Simulation summary

At the r2SCAN level, MgB2O4 (magnesium metaborate) (space group Pbcn) shows a rms displacement along one axis at 298 K (Mg) of 0.103 Å, a rms displacement along one axis at 298 K (B) of 0.087 Å and a rms displacement along one axis at 298 K (O) of 0.098 Å.
At the r2SCAN level, barium magnesium silicide (Ba3MgSi2) (space group Ibam) shows a rms displacement along one axis at 298 K (Ba) of 0.131 Å, a rms displacement along one axis at 298 K (Mg) of 0.122 Å and a rms displacement along one axis at 298 K (Si) of 0.120 Å.
According to r2SCAN, bismuth magnesium zirconium oxide (Bi2MgZrO6) (space group R3) has a rms displacement along one axis at 298 K (Bi) of 0.091 Å, a rms displacement along one axis at 298 K (Mg) of 0.084 Å, a rms displacement along one axis at 298 K (Zr) of 0.079 Å and a rms displacement along one axis at 298 K (O) of 0.097 Å.
At the r2SCAN level, Sr2Cu(BO3)2 (space group P21/c) shows a rms displacement along one axis at 298 K (Sr) of 0.088 Å, a rms displacement along one axis at 298 K (Cu) of 0.080 Å, a rms displacement along one axis at 298 K (B) of 0.085 Å and a rms displacement along one axis at 298 K (O) of 0.099 Å.